- NaGe₅ (P-42₁m), uniaxial strain ∥ [110]: +2%: MACE-MPA-0 (machine-learned potential) ΔE vs. the undeformed cell 2.300 meV/atom, uniaxial normal stress (compression negative) 1.682 GPa
- Pt₄SSe₄Te₃ (P3m1), +1.5% equibiaxial strain in (0001), other strain components zero: PBE+D3(BJ) ΔE vs. the undeformed cell 6.782 meV/atom, mean biaxial stress (tension positive) 3.370 GPa
- lead zirconate titanate 50/50 (I4mm), (001) in-plane biaxial strain of -1%: PET-OMAD-S (machine-learned potential) ΔE vs. the undeformed cell 1.736 meV/atom, mean biaxial stress (tension positive) -2.025 GPa
- SnGe (I-4m2), +3.6% uniaxial strain along [110]: PET-OMAD-S (machine-learned potential) ΔE vs. the undeformed cell 6.248 meV/atom, uniaxial normal stress (compression negative) 2.470 GPa
- Nb₂CN (Cmmm), strained +2.25% in shear between [010] and [001]: PET-MAD-S 1.6 (machine-learned potential) ΔE vs. the undeformed cell 0.324 meV/atom, stress in shear 1.032 GPa
- ZnHgSSe (Pmm2), (001) in-plane biaxial strain of -3%: MACE-MPA-0 (machine-learned potential) ΔE vs. the undeformed cell 7.826 meV/atom, mean biaxial stress (tension positive) -1.714 GPa
- Ge₃Si₅ (Amm2), uniaxial strain ∥ [010]: -0.8%: DFT-r2SCAN ΔE vs. the undeformed cell 0.695 meV/atom, uniaxial normal stress (compression negative) -1.307 GPa
- Pb₅CdTe₆ (C2/m), uniaxial strain ∥ [100]: +2%, transverse dimensions constant: GFN1-xTB (tight binding) ΔE vs. the undeformed cell 4.759 meV/atom, uniaxial normal stress (compression negative) 2.425 GPa
- In₅PAs₂Sb₂ (R3m), (0001) in-plane biaxial strain of -1%: MACE-MPA-0 (machine-learned potential) ΔE vs. the undeformed cell 1.824 meV/atom, mean biaxial stress (tension positive) -0.935 GPa
- WMoSe4 (P-6m2), +1.5% biaxial strain in the (0001) plane: PET-OMat-S+D3(BJ) (machine-learned potential) ΔE vs. the undeformed cell 5.875 meV/atom, mean biaxial stress (tension positive) 3.115 GPa
- SrAl₂Si₂ (P-3m1), (0001) in-plane biaxial strain of +3%: PET-MAD-S 1.6 (machine-learned potential) ΔE vs. the undeformed cell 15.72 meV/atom, mean biaxial stress (tension positive) 3.479 GPa
- Al3As2Sb (P3m1), +4.5% shear strain between [11-20] and [1-100]: PET-MAD-S 1.6 (machine-learned potential) ΔE vs. the undeformed cell 5.589 meV/atom, stress in shear 1.630 GPa